{"compound": "AlBNP", "space_group": "P-6m2, No. 187", "method": "PBE+D3", "volume [Å³ per atom]": 15}